Simulation summary

| Formula | Symmetry | Case | expt. | Theory | Result |
|---|---|---|---|---|---|
| triclinic HfZr2S3Te3 | #1 | chlorine incorporated on the sulfur sublattice (next to 2 Hf and 1 Zr), 1 out of 12 | - | HSEsol | electronic density of states near the Fermi level (within about 0.4 eV) 0.197 states/eV per atom |
| B2 CoAl | #221 | - | band gap 0 eV (metallic, no gap) | MS1 | theoretical electronic band gap 0.00 eV |